DFT results

ωB97M-V//ωB97X-D3(BJ) run on the gas-phase dissociation InI⁻ → In + I⁻ (remark: not checked against measurements) finished: dissociation energy D_0 = 0.87 eV
ωB97M-V//ωB97X-D3(BJ) run on gas-phase dissociation CF3OCH3⁺ → CF3O⁺ (much stretched) + CH3, parent molecule: methyl trifluoromethyl ether (remark: not checked against measurements; DFT may falsely share the charge between the ion's pieces) finished: dissociation energy D_0 = 5.54 eV
ωB97M-V//ωB97X-D3(BJ) run on gas-phase dissociation AlMe(OEt)⁺ → AlMe⁺ + OEt (remark: not checked against measurements; a structure keeps a stray imaginary mode) finished: dissociation energy D_0 = 4.71 eV
ωB97M-V//ωB97X-D3(BJ) run on gas-phase dissociation TeMe2⁻ → TeMe⁻ + CH3 (remark: not checked against measurements; the ion is at best metastable) finished: dissociation energy D_0 = 0.05 eV